Calculated properties

WTiRuNi [Pmmm] by LDA => DOS within ~0.2 eV of E_F 0.936 states/eV per atom, mean Fermi speed 4.150 10⁵ m/s
Nb2Zr4B3C [C2] by TM => DOS within ~0.2 eV of E_F 0.672 states/eV per atom